Simulation summary

Crystal & Symmetry & System & Method & Result \\
\hline
L21 Co$_{2}$MnSn & - & (111)-oriented surface, half a plane of Co termination above Sn and, on the other side, half a plane of Co termination above Mn & r2SCAN & averaged surface energy E$_{surf}$ 1.97 J/m²; tensile surface stress averaged over both faces and all in-plane directions 0.7 N/m \\
Mg$_{0.5}$Zn$_{0.5}$V$_{2}$O$_{6}$ & C2/m & disordered solid solution & HSE06 & calculated band gap 3.97 eV \\